Calculated properties

DFT (r2SCAN) predicts that a Si dangling bond (backed by three N) near the interface of Si3N4 on the polar faces of Al0.25Ga0.75N (5.1 Å into the amorphous Si3N4 from interface 2, the N face, (000-1), of Al0.25Ga0.75N against Si3N4) (remark: one site in one model; shallow levels aren't counted) has a stable charge state q at EF = EV (Al0.25Ga0.75N) of 1 e and a stable charge state for the Fermi level at the Al0.25Ga0.75N conduction band minimum of -1 e.